{"formula": "GaAs(110) with an overlayer of HfO2", "case": "model's 8 As atoms bonded to three Ga and one Hf in the GaAs in a stack", "xc": "PBEsol on HSE06 geometries", "remark": "atoms' shifts narrowly missed their lab check; one small model of the interface", "mean initial-state As 3d binding energy shift relative to the average in the GaAs interior [eV]": -0.33, "lower end of the range of initial-state As 3d binding energy shifts from the average line inside the GaAs [eV]": -0.58, "maximum initial-state As 3d binding energy shift relative to the average line inside the GaAs [eV]": -0.10}
{"formula": "As-terminated In0.5Ga0.5As(001)/Al2O3 heterostructure", "case": "model's 4 As atoms bonded to one Al, one Ga and one In in the In0.5Ga0.5As in a stack", "xc": "PBEsol on HSE06 geometries", "remark": "atoms' shifts narrowly missed their lab check; one small model of the interface; the alloy is an ordered stand-in", "mean initial-state As 3d binding energy shift relative to the average in the In0.5Ga0.5As interior [eV]": -0.65, "lower end of the range of initial-state As 3d binding energy shifts from the average line inside the In0.5Ga0.5As [eV]": -0.83, "maximum initial-state As 3d binding energy shift relative to the average line inside the In0.5Ga0.5As [eV]": -0.37}